Calculated properties

Within SevenNet-l3i5 (machine-learned potential), MnCuZn$_{2}$ (P4/mmm) is found to have a lowest ω$_{opt}$(Γ) (< 0 if imaginary) of 101.3 1/cm.
Within MACE-MPA-0 (machine-learned potential), ordered Cd$_{0.25}$Zn$_{0.75}$O (Cm) is found to have a lowest ω$_{opt}$(Γ) (< 0 if imaginary) of 63.01 1/cm.